DFT results

Cd3Au2Cs2 (C2/m); DFT-r2SCAN; EFG tensor eigenvalue Vzz for Au 27.1 ×10²¹ V/m²; Au-site field-gradient asymmetry parameter 0.19
Sn(100)/Ga2O3(100) (β-gallia type); r2SCAN+rVV10; interfacial distance 3.03 Å